DFT results

With r2SCAN+rVV10, we obtain for the (101) surface of anatase (I41/amd) TiO2 (with water at a chemical potential of -1.5 eV from a free molecule's energy at 0 K, lowest termination found) (remark: not checked against measurements) a surface energy of 0.86 J/m² and a water coverage of 0 H2O per nm².
With DFT (PBEsol), we obtain for Ti-for-Hf substitution in a monoclinic HfO<sub>2</sub>(001) stack with TiN(111) electrodes on both sides (interface 1, 2.8 Å from the electrode's outermost plane, site with 6 O neighbours, 6.3×10¹³ per cm²) (remark: one site in one model; the oxide holds a little charge at the Fermi level; only its sign was checked against measurements) a shift of the electron barrier (positive if the effective work function rises) of 0.07 eV.
Calculations on a C interstitial defect in AlN (charge +4, atom: C with 3 N at 1.38 Å and 3 Al at 2.20 Å, part of the defect) with r2SCAN meta-GGA yield a Bader charge of C (ground state) of 1.35 e.
With r2SCAN meta-GGA, we obtain for a Zn atom (bonded to 4 O; 2.64 Å from the defect) at interstitial H (charge -1; as a hydroxyl; nearest metals Zn at 2.5 Å, In at 2.6 Å, Zn at 2.6 Å, Zn at 2.9 Å and Zn at 3.0 Å) in a-InGaZnO (In:Ga:Zn = 1:1:2) (remark: such values missed their lab check; a learned potential made the glass; it may ionize in a larger cell; metals trap two of the electrons, and in HSE06 such forms are almost never as stable as charge +1; includes a lasting rearrangement of the glass) a quadrupole coupling C_Q of ⁶⁷Zn of 28.2 MHz and a field-gradient asymmetry η of 0.28.
Calculations on an added lithium atom in densified amorphous SiO<sub>2</sub> (most stable site in each amorphous cell, cell-averaged) with r2SCAN meta-GGA (remark: not checked against measurements; the glass is a bond-switching model; charge or spin leaves the guest in some cells) yield a transition level above valence band (+1/0) of 5.31 eV.
With r2SCAN+rVV10, we obtain for the etch step (*Ge)3GeCl + H2O(g) + H2O(g) → (*Ge)3Ge(OH) + HCl(g) + H2O(g) (H2O replacing Cl, with a second H2O as the proton's relay) on slab of Ge(111) whose top-layer atoms are each capped with one Cl (1.25 nm² supercell) a Ge-O distance at the transition state (a bond that the reaction forms) of 1.79 Å, a O-H distance at the transition state (a bond that the reaction forms) of 0.98 Å, a Cl-H distance at the transition state (a bond that the reaction forms) of 1.38 Å, a O-H distance at the transition state (a bond that the reaction breaks, shorter of two) of 1.48 Å, a O-H distance at the transition state (a bond that the reaction breaks, longer of two) of 1.83 Å and a Ge-Cl distance at the transition state (a bond that the reaction breaks) of 3.48 Å.
With HSE06 on r2SCAN geometries, we obtain for an O atom (bonded to 4 Ga; 2.89 Å from the defect) at an O vacancy holding one H (charge +1; as H on metal; the missing O was bonded to 3 Ga; nearest metals Ga at 1.8 Å, Ga at 2.3 Å, Ga at 2.8 Å, Ga at 3.0 Å and Ga at 3.1 Å) in a-InGaZnO (In:Ga:Zn = 1:4:1) (remark: such values missed their lab check; a learned potential made the glass) a quadrupole coupling C_Q of ¹⁷O of 2.82 MHz.
Calculations on BH<sub>2</sub> on Mo(110) with 7.1 preadsorbed F atoms per nm² (1.12 nm² surface supercell) with rev-vdW-DF2 (remark: this method missed its lab check on clean surfaces; the layer rearranges into a higher form than its reference, and a lower one may exist) yield a formation energy (against BH3(g) and H2(g)) of -1.99 eV and a change in adsorption energy from the clean surface (positive if weaker) of 0.47 eV.
Calculations on the aqueous cleavage of the Si-O bond of Si(OSiH3)(OH)2-OSiH3 (a cluster model of SiO2) by OH⁻ (3 further explicit waters, etchant at 1 mol/L, associative path) with ωB97M-V/C-PCM//B3LYP-D4 (remark: this method missed its lab check) yield a Gibbs energy of the reactant complex relative to the separated reactants (25 °C) of -17.4 kJ/mol, a Gibbs energy of the first transition state relative to the separated reactants (Si-O forms and H transfer, 25 °C) of 34.5 kJ/mol, a Gibbs energy of the intermediate relative to the separated reactants (adduct, 25 °C) of -3.8 kJ/mol, a Gibbs energy of the second transition state relative to the separated reactants (Si-O breaks, 25 °C) of 23.3 kJ/mol and a Gibbs energy of the product complex relative to the separated reactants (25 °C) of -21.9 kJ/mol.
With HSE06 hybrid DFT, we obtain for HfO<sub>2</sub> in the tetragonal P42/nmc phase with 6.25% tellurium substitution on the cation sublattice (zero pressure, one Hf<sub>30</sub>Te<sub>2</sub>O<sub>64</sub> SQS) (remark: not checked against measurements; the tetragonal cell is distorted, and is tetragonal only on average) a computed band gap (counting any defect levels) of 5.02 eV.
Calculations on the XeF<sub>3</sub> + F⁺ dissociation channel of isolated XeF<sub>4</sub>⁺ with ωB97M-V//ωB97X-D3(BJ) (remark: not checked against measurements) yield a dissociation energy at 0 K of 7.11 eV.
Calculations on an O atom (neighbours Zn at 1.95 Å (which has 4 O), In at 2.11 Å (5 O), In at 2.15 Å (6 O), In at 2.20 Å (6 O); 2.27 Å from the defect) at an O vacancy holding one H (charge +1; as H on metal; the missing O was bonded to 1 In and 3 Zn; nearest metals Zn at 2.0 Å, Zn at 2.1 Å, Zn at 2.4 Å, In at 2.5 Å and In at 3.0 Å) in a-InGaZnO (In:Ga:Zn = 3:1:1) with r2SCAN meta-GGA (remark: such values missed their lab check; a learned potential made the glass; the sign means little, as η is near 1) yield a quadrupole coupling C_Q of ¹⁷O of 1.93 MHz and a field-gradient asymmetry η of 1.
Calculations on Si–Ge bond cleavage in Si(GeH<sub>3</sub>)F<sub>2</sub>-GeH<sub>3</sub> (a cluster model of SiGe) by OH⁻ in aqueous solution (associative pathway, 3 additional explicit waters, etchant concentration 1 mol/L) with LC-ωPBE-D3(BJ)/SMD//B3LYP-D4 (remark: this method missed its lab check) yield a Gibbs energy of the reactant complex relative to the separated reactants (25 °C) of 44.5 kJ/mol, a Gibbs energy of the first intermediate relative to the separated reactants (adduct, 25 °C) of -49.1 kJ/mol, a Gibbs energy of the second transition state relative to the separated reactants (Si-Ge breaks, 25 °C) of -4.3 kJ/mol, a Gibbs energy of the second intermediate relative to the separated reactants (with the bond broken and a new group on the center, 25 °C) of -19.8 kJ/mol, a Gibbs energy of the third transition state relative to the separated reactants (H transfer, 25 °C) of -21.7 kJ/mol and a Gibbs energy of the product complex relative to the separated reactants (25 °C) of -139.9 kJ/mol.
Calculations on the gas-phase reaction TaCl2(OiPr)3 → TaCl2(OiPr)2 + OiPr with a collision-limit estimate on PBE0-D3(BJ) (remark: not checked against measurements) yield a log10 of an upper bound on the high-pressure rate constant in s⁻¹ (200 °C) of -25.1, a log10 of an upper bound on the high-pressure rate constant in s⁻¹ (300 °C) of -17.1 and a log10 of an upper bound on the high-pressure rate constant in s⁻¹ (400 °C) of -11.4.
With r2SCAN+rVV10//rev-vdW-DF2, we obtain for the reaction Ir(EtCp)(cod)* → Ir(cyclo[CCH2CH2CHCHCH2CH2CH])(EtCp)* + H* on Ir(111) precovered with 3.7 NH per nm² (1.61 nm² cell, cod: 1,5-cyclooctadiene) (remark: the same calculation in rev-vdW-DF2 missed its lab check on clean surfaces' barriers; the search may have missed a lower arrangement of the layer; any barrier to entering the layer is left out) an energy of the transition state relative to the gas-phase reactant of -0.87 eV.
Calculations on an In atom (neighbours O at 2.06, 2.08, 2.09, 2.12 and 2.17 Å; nearest metal Ga at 3.13 Å; 4.52 Å from the defect) at an O vacancy (charge +1; the missing O was bonded to 3 Ga; nearest metals Ga at 1.7 Å, Ga at 2.7 Å, Ga at 2.7 Å, Ga at 3.2 Å and Ga at 3.3 Å) in amorphous In-Ga oxide (In:Ga = 1:5) with HSE06 on r2SCAN geometries (remark: a learned potential made the glass; this form is never the stable one in HSE06) yield a net s spin on the atom (in its PAW sphere) of 0.008 electrons, a net p spin on the atom (in its PAW sphere) of 0.004 electrons and a net d spin on the atom (in its PAW sphere) of 0.001 electrons.
Calculations on the reaction cyclo[C(CH3)CH2CH2CH2CH]* → cyclo[C(CH3)CH2CH2CHCH]* + H* on Si-terminated PtSi(011) (axes b < a < c) with rev-vdW-DF2 (remark: this method missed its lab check; the saddle is mainly another motion than the bond's breaking) yield an activation barrier from the adsorbed reactant of 1.16 eV and an energy of the transition state relative to the gas-phase reactant of -0.63 eV.
With LAK on r2SCAN geometries, we obtain for an O atom (bonded to 4 Zn; 3.27 Å from the defect) at an O vacancy (charge 0; the missing O was bonded to 4 Zn; nearest metals Zn at 1.4 Å, Zn at 1.9 Å, Zn at 1.9 Å, Ga at 3.3 Å and Zn at 3.5 Å) in amorphous GaZnO_x (Ga/Zn = 1/5) (remark: such values missed their lab check; a learned potential made the glass) a quadrupole coupling C_Q of ¹⁷O of 2.24 MHz.
Calculations on the first intermediate in the aqueous cleavage of the Si-O bond of Si(OH)2-O in the ring Si(OH)2O(SiH2O)2 (a cluster model of strained SiO2) by water (helped by H3PO4) (3 further explicit waters, etchant at 1 mol/L, associative path; at this point: adduct) with B3LYP-D4/C-PCM yield a Si-O distance (bond to the leaving group) of 1.660 Å.
Calculations on epitaxial Pd strained to the in-plane lattice of Os(0001) (θ = 2 ML) with r2SCAN+rVV10 yield a work function of 5.26 eV, a shortest distance from the first layer to substrate Os of 2.71 Å, a Bader charge per atom of the first layer of -0.03 e, a magnitude of the top layer's Hirshfeld spin moment per atom of 0.00 μB and a top layer's d-band centre relative to the Fermi level of -1.89 eV.
Calculations on an O atom (bonded to 2 In, 1 Ga and 1 Zn; 3.04 Å from the defect) at interstitial H (charge -1; as a hydroxyl; nearest metals Ga at 2.5 Å, In at 2.6 Å, In at 2.9 Å, Ga at 2.9 Å and In at 3.0 Å) in underdense amorphous InGaZnO<sub>4</sub> of density 5.24 g/cm³ with LAK on r2SCAN geometries (remark: such values missed their lab check; a learned potential made the glass; metals trap two of the electrons, and in HSE06 such forms are almost never as stable as charge +1; includes a lasting rearrangement of the glass) yield a quadrupole coupling C_Q of ¹⁷O of -2.68 MHz.
Calculations on a Si dangling bond (backed by three Si, a centre of the Pb family) near the interface of SiO<sub>2</sub> on Si<sub>0.75</sub>Ge<sub>0.25</sub>(110) with the in-plane lattice parameter of the Si<sub>0.75</sub>Ge<sub>0.25</sub> fixed to that of Si (0.7 Å into the Si0.75Ge0.25 from interface 2, total charge +1, reaction: Si-H → bare Si + H in a nearby bond) with r2SCAN + harmonic transition-state theory (remark: one path at one site in one model; an end point may not be fully relaxed; only H's modes are counted; no tunnelling; the same calculation in HSE06 missed its lab check) yield a kinetic isotope effect on the reverse rate, hydrogen over deuterium (at 125 °C) of 2.0 and a kinetic isotope effect on the reverse rate, hydrogen over deuterium (at 400 °C) of 1.7.
Calculations on the electron-induced loss of a singly charged fluorine cation from gas-phase SiFBr<sub>3</sub> leaving neutral SiBr<sub>3</sub> and 2 free electrons with r2SCAN-D4//ωB97X-D3(BJ) (remark: not checked against measurements) yield a thermochemical threshold energy at 0 K of 23.75 eV.
With r2SCAN + one-dimensional multiphonon theory with HSE06 coupling, we obtain for a Cu interstitial defect in m-HfO<sub>2</sub> (total magnetic moment 1 μB for q = 0 and 0 μB for q = -1) (remark: one charge is never the lowest (negative U); such values missed their lab check badly, and real capture can be far faster) a direct multiphonon capture cross-section at 300 K (electron capture at charge 0) of 2.1e-14 cm².